Calculations on the reaction Si(OH)(OtBu)3 → C12H27O4Si* + H* (by O-H scission; Si(OH)(OtBu)3 = tris(tert-butoxy)(hydroxy)silane) on bare Ru(0001) (1.01 nm² cell) with r2SCAN+rVV10 (remark: crowded by its periodic images) yield an O–H separation at the saddle point for the bond that breaks of 1.31 Å, a lower bound on the imaginary frequency of the transition state of 1261 cm⁻¹ and a ZPE(TS) − ZPE(separated reactants) of -0.28 eV.